corundum (Al2O3), Si atom occupying an Al lattice site paired with an interstitial H atom, charge +1, spin 1/2, about C1 symmetry, nucleus: O with 4 Al at 1.87 to 1.97 Å and 1 H at 2.01 Å, 2.01 Å from the atom with the most spin by DD-PBE0 on HSE06 geometries (remark: this charge is never the stable one) → isotropic ¹⁷O hyperfine coupling a -43.3 MHz, axial ¹⁷O hyperfine coupling b (A∥ = a + 2b) -9.99 MHz, quadrupole coupling eQVzz/h of ¹⁷O 2.06 MHz, net spin on the atom (in its Voronoi cell) 0.054 electrons
monoclinic HfO2 [P21/c], Co atom occupying a Hf lattice site, charge -2, spin 3/2, about C1 symmetry, nucleus: O with 3 Hf at 2.10 to 2.19 Å and 1 Co at 2.22 Å, 2.22 Å from the atom with the most spin by HSE06 → isotropic ¹⁷O hyperfine coupling a -9.62 MHz, axial ¹⁷O hyperfine coupling b (A∥ = a + 2b) -2.02 MHz, quadrupole coupling eQVzz/h of ¹⁷O -0.71 MHz, field-gradient asymmetry η 0.06, net spin on the atom (in its Voronoi cell) 0.025 electrons, net s spin on the atom (in its PAW sphere) 0.003 electrons
ZnGaInO4 [P2/m], Zn antisite on the Ga site, Ga and Zn ordered in rows, charge 0, spin 1/2, about Cs symmetry, nucleus: O with 1 Ga at 1.94 Å and 3 In at 2.21 to 2.25 Å, 2.73 Å from the atom with the most spin by HSE06 → isotropic ¹⁷O hyperfine coupling a -1.46 MHz, axial ¹⁷O hyperfine coupling b (A∥ = a + 2b) -5.25 MHz, quadrupole coupling eQVzz/h of ¹⁷O -1.75 MHz, field-gradient asymmetry η 0.50, net spin on the atom (in its Voronoi cell) 0.027 electrons, net p spin on the atom (in its PAW sphere) 0.026 electrons
α-quartz SiO2, B atom occupying a Si lattice site paired with a N atom occupying an O lattice site, charge -1, spin 1/2, about C1 symmetry, nucleus: O with 1 B at 1.47 Å and 1 Si at 1.58 Å, 2.43 Å from the atom with the most spin by HSE06 → isotropic ¹⁷O hyperfine coupling a -3.71 MHz, axial ¹⁷O hyperfine coupling b (A∥ = a + 2b) -4.20 MHz, quadrupole coupling eQVzz/h of ¹⁷O -5.99 MHz, field-gradient asymmetry η 0.20, net spin on the atom (in its Voronoi cell) 0.021 electrons, net s spin on the atom (in its PAW sphere) 0.001 electrons
ZrHfO4 [Pc], O self-interstitial paired with the O self-interstitial, polar orthorhombic phase, Hf and Zr in alternate (001) planes, charge +1, spin 1/2, about C1 symmetry, nucleus: O with 2 Hf at 2.04 to 2.15 Å and 1 Zr at 2.19 Å, 2.44 Å from the atom with the most spin by HSE06 (remark: this charge is never the stable one) → isotropic ¹⁷O hyperfine coupling a -6.73 MHz, axial ¹⁷O hyperfine coupling b (A∥ = a + 2b) -9.12 MHz, quadrupole coupling eQVzz/h of ¹⁷O 1.32 MHz, field-gradient asymmetry η 0.79, net spin on the atom (in its Voronoi cell) 0.051 electrons, net s spin on the atom (in its PAW sphere) 0.001 electrons
wurtzite ZnO [P63mc], Mn atom occupying a Zn lattice site, charge +1, spin 2, about Cs symmetry, nucleus: O with 1 Mn at 1.94 Å and 3 Zn at 2.00 to 2.02 Å, 1.94 Å from the atom with the most spin by DD-PBE0 on HSE06 geometries → isotropic ¹⁷O hyperfine coupling a -10.0 MHz, axial ¹⁷O hyperfine coupling b (A∥ = a + 2b) 1.87 MHz, quadrupole coupling eQVzz/h of ¹⁷O -1.18 MHz, net spin on the atom (in its Voronoi cell) 0.077 electrons
baddeleyite (ZrO2), oxygen divacancy, charge -1, spin 1/2, on the O site with 4 Zr at a mean 2.21 Å and the O site with 4 Zr at a mean 2.21 Å, about Ci symmetry, nucleus: O with 3 Zr at 2.05 to 2.13 Å, 3.66 Å from the atom with the most spin, mean of 2 alike by r2SCAN on HSE06 geometries (remark: in a test radical the isotropic part was over 25% off the all-electron value) → isotropic ¹⁷O hyperfine coupling a -4.43 MHz, axial ¹⁷O hyperfine coupling b (A∥ = a + 2b) -1.75 MHz
monoclinic Ga2O3, Ni atom occupying a Ga lattice site, charge -1, spin 1, on the Ga site with 6 O at a mean 2.00 Å, about Cs symmetry, nucleus: O with 3 Ga at 1.84 to 2.03 Å and 1 Ni at 2.13 Å, 2.13 Å from the atom with the most spin, mean of 2 alike by r2SCAN on HSE06 geometries (remark: in a test radical the isotropic part was over 25% off the all-electron value) → isotropic ¹⁷O hyperfine coupling a -21.1 MHz, axial ¹⁷O hyperfine coupling b (A∥ = a + 2b) -4.41 MHz